Calculated properties

Within PBEsol, the monoclinic BiIn3Se6 (010) surface (P21/m) (thickness t = 4.1 Å) is found to have a surface energy of 0.25 J/m^2.